DFT results

Q: What does PET-OMAD-S (machine-learned potential) give for substitutional Hf on the Zr site (Hf_Zr) (17-fold site) in hexagonal Ga3Zr5O (P63/mcm) (1 in 20)?
A: The ΔE_sub is 0.2 eV.

Task: estimate the r²SCAN result for Cd substituting for Ga in Ga2Al3N5 (Imm2) (1 in 10).
Answer: ΔE_sub 4.2 eV